formula	system	method	remark	result
gas-phase reaction SiMe2(NMe2)2 + NH3 → SiMe(NH2)(NMe2)2 + CH4	-	ωB97M(2)//PBE0-D3(BJ)	-	enthalpy change of the reaction at 298 K -67.4 kJ mol⁻¹
the gas-phase protolysis SiH2Cl2 + (CH3)3CNH2 → SiH2ClNHC(CH3)3 + HCl	-	r2SCAN-D4//ωB97X-D3(BJ)	-	ΔH of reaction at 298 K 25.4 kJ mol⁻¹
gas-phase reaction SiHCl3 → SiCl2 + HCl	-	ωB97M-V//PBE0-D3(BJ)	-	enthalpy change of the reaction at 298 K 221.8 kJ mol⁻¹; Gibbs free energy of reaction at 298 K and 1 bar 176 kJ mol⁻¹; Gibbs free energy of reaction at 500 K and 1 bar 144 kJ mol⁻¹; Gibbs free energy of reaction at 700 K and 1 bar 114 kJ mol⁻¹
gas-phase reaction ZrCp2Cl2 → ZrCp2Cl + Cl	-	PBE0-D3(BJ)	not checked against measurements	molar reaction enthalpy at 298 K 420.7 kJ mol⁻¹; reaction entropy ΔS at T = 298 K and p = 1 bar 145 J/(mol K)
the gas-phase reaction HCl + SiF(OSiH3)3 → HF + SiCl(OSiH3)3	second reactant: a molecular model of a fluoride; surface modeled: silica	PW6B95-D3(BJ)//ωB97X-D3(BJ)	not checked against measurements	ΔH of reaction at 298 K 53.3 kJ mol⁻¹
gas-phase reaction SnCl3(NMe2) → SnHCl3 + MeN=CH2	-	PBE0-D3(BJ)	not checked against measurements	enthalpy change of the reaction at 298 K 106.9 kJ mol⁻¹; reaction entropy ΔS<sub>r</sub> (298 K, 1 bar) 162 J/(mol K)
gas-phase reaction WOF2 → WOF + F	-	rev-vdW-DF2//PBE0-D3(BJ)	-	molar reaction enthalpy at 298 K 626.9 kJ mol⁻¹
the gas-phase protolysis SiF4 + HCl → SiClF3 + HF	-	r2SCAN-D4//ωB97X-D3(BJ)	-	ΔH of reaction at 298 K 57.4 kJ mol⁻¹
gas-phase reaction TeH(NHtBu) → TeH(NH2) + Me2C=CH2	-	PBE0-D3(BJ)	not checked against measurements	enthalpy change of the reaction at 298 K 77.2 kJ mol⁻¹; reaction entropy ΔS<sub>r</sub> (298 K, 1 bar) 173 J/(mol K)
gas-phase reaction SiH3OCH(CH2N(CH3)2)(CH3) → SiHOCH(CH2N(CH3)2)(CH3) + H2	-	optB88-vdW//PBE0-D3(BJ)	not checked against measurements	molar reaction enthalpy at 298 K 108.5 kJ mol⁻¹
gas-phase reaction Ti(NEtMe)4 + H2S → Ti(NEtMe)3(SH) + HNEtMe	-	r2SCAN-D4//PBE0-D3(BJ)	not checked against measurements	enthalpy change of the reaction at 298 K -46.0 kJ mol⁻¹
gas-phase reaction CH2CHCHCH2 → CH2CHCHCH + H	-	ωB97M-V//PBE0-D3(BJ)	not checked against measurements	molar reaction enthalpy at 298 K 468.3 kJ mol⁻¹
gas-phase reaction (CH3)2NNH2 → CH3NNH2 + CH3	-	r2SCAN+rVV10//PBE0-D3(BJ)	not checked against measurements	molar reaction enthalpy at 298 K 232.7 kJ mol⁻¹
gas-phase reaction Ga(OEt)3 + H2S → Ga(OEt)2(SH) + EtOH	-	r2SCAN-D4//PBE0-D3(BJ)	not checked against measurements	enthalpy change of the reaction at 298 K -33.5 kJ mol⁻¹
gas-phase reaction MoO2 → MoO + O	-	RPBE//PBE0-D3(BJ)	not checked against measurements	molar reaction enthalpy at 298 K 658.4 kJ mol⁻¹
the gas-phase protolysis TaBr5 + HCl → TaBr4Cl + HBr	-	CCSD(T)//ωB97X-D3(BJ)	the same calculation in ωB97M-V missed its lab check on transition metals' reaction enthalpies	ΔH of reaction at 298 K -0.3 kJ mol⁻¹
gas-phase reaction Y(OiPr)3 + NH3 → Y(NH2)(OiPr)2 + iPrOH	-	r2SCAN-D4//PBE0-D3(BJ)	not checked against measurements	enthalpy change of the reaction at 298 K 81.1 kJ mol⁻¹
gas-phase reaction Si(CH3)3(OC(CH3)(CHC(CH3)(O))) → Si(CH3)3(OC(CH3)(CHCO)) + CH3	-	r2SCAN+rVV10//PBE0-D3(BJ)	-	molar reaction enthalpy at 298 K 324.7 kJ mol⁻¹
the gas-phase reaction (CH3)3CNH2 → CH3C(CH3)CH3 + NH2	-	ωB97M-V//PBE0-D3(BJ)	not checked against measurements	molar reaction enthalpy at 298 K 356.2 kJ mol⁻¹
gas-phase reaction Al(CH3CH(CH2)CH3)2(EtCp) → Al(CH3CH(CH2)CH3)(EtCp) + CH3CH(CH2)CH3	-	CCSD(T)//PBE0-D3(BJ)	not checked against measurements	molar reaction enthalpy at 298 K 310.6 kJ mol⁻¹
the gas-phase reaction RhCp(CO)2 → Rh(CO)2 + Cp	-	rev-vdW-DF2//PBE0-D3(BJ)	not checked against measurements	molar reaction enthalpy at 298 K 366.5 kJ mol⁻¹
gas-phase formation of Rh(C<sub>2</sub>H<sub>5</sub>)(CO)<sub>2</sub> and Zn(C<sub>2</sub>H<sub>5</sub>)Cl from RhCl(CO)<sub>2</sub> and Zn(C<sub>2</sub>H<sub>5</sub>)<sub>2</sub> via ligand exchange	-	r2SCAN-D4//ωB97X-D3(BJ)	not checked against measurements	ΔH of reaction at 298 K -91.4 kJ mol⁻¹
the gas-phase reaction AlMe3 + H2O → AlMe2(OH) + CH4	-	PBE0-D3(BJ)	not checked against measurements	enthalpy change of the reaction at 298 K -137.7 kJ mol⁻¹; reaction entropy ΔS<sub>r</sub> (298 K, 1 bar) -7 J/(mol K)
the gas-phase reaction W(OiPr)6 + H2O → W(OH)(OiPr)5 + iPrOH	-	ωB97M-V//PBE0-D3(BJ)	not checked against measurements	enthalpy change of the reaction at 298 K 26.0 kJ mol⁻¹; Gibbs free energy of reaction at 298 K and 1 bar 8 kJ mol⁻¹; Gibbs free energy of reaction at 500 K and 1 bar -6 kJ mol⁻¹; Gibbs free energy of reaction at 700 K and 1 bar -21 kJ mol⁻¹
gas-phase formation of ScBr<sub>2</sub>Cl and SiH<sub>2</sub>BrCl from ScBr<sub>3</sub> and SiH<sub>2</sub>Cl<sub>2</sub> via ligand exchange	-	CCSD(T)//ωB97X-D3(BJ)	not checked against measurements	ΔH of reaction at 298 K 7.1 kJ mol⁻¹
the gas-phase reaction cyclo[CH(CH2CH3)CH2CH2CH2CH2CH2] → cyclo[CH2CH2CH2CH2CH2CH] + C2H5	-	rev-vdW-DF2//PBE0-D3(BJ)	-	molar reaction enthalpy at 298 K 348.8 kJ mol⁻¹
gas-phase reaction Sb(NEt2)3 → SbH(NEt2)2 + EtN=CHMe	-	r2SCAN-D4//PBE0-D3(BJ)	not checked against measurements	enthalpy change of the reaction at 298 K 87.5 kJ mol⁻¹
gas-phase reaction Si(NHiPr)(OMe)3 → Si(NH2)(OMe)3 + propene	-	r2SCAN-D4//PBE0-D3(BJ)	not checked against measurements	enthalpy change of the reaction at 298 K 69.7 kJ mol⁻¹
the gas-phase reaction CoCp(CO) + HOSiH2OSiH2OH → CoH(OSiH2OSiH2OH)Cp(CO)	second reactant: a molecular model of a pair of neighbouring silanols; surface modeled: silica	r2SCAN-D4//ωB97X-D3(BJ)	not checked against measurements	ΔH of reaction at 298 K -35.1 kJ mol⁻¹
gas-phase formation of ZrF<sub>3</sub>I and AlFI<sub>2</sub> from ZrF<sub>4</sub> and AlI<sub>3</sub> via ligand exchange	-	CCSD(T)//ωB97X-D3(BJ)	not checked against measurements	ΔH of reaction at 298 K 1.9 kJ mol⁻¹
gas-phase reaction Al(CH3CH(CH3)O)(CH3)2 + SiH(OSiH3)3 → AlH(CH3CH(CH3)O)(CH3) + Si(CH3)(OSiH3)3	second reactant: a molecular model of a hydride; surface modeled: silica	ωB97M-V//ωB97X-D3(BJ)	not checked against measurements	ΔH of reaction at 298 K -14.7 kJ mol⁻¹; ΔG<sub>r</sub> at 1 bar and 100 °C -7.2 kJ mol⁻¹; ΔG<sub>r</sub> at 1 bar and 200 °C -5.8 kJ mol⁻¹; ΔG<sub>r</sub> at 1 bar and 300 °C -4.5 kJ mol⁻¹; ΔG<sub>r</sub> at 1 bar and 400 °C -3.2 kJ mol⁻¹
gas-phase oxidative addition of H2 to RhCl(PF3)2 to form RhH2Cl(PF3)2	-	CCSD(T)//ωB97X-D3(BJ)	the same calculation in ωB97M-V missed its lab check on transition metals' reaction enthalpies	ΔH of reaction at 298 K -39.5 kJ mol⁻¹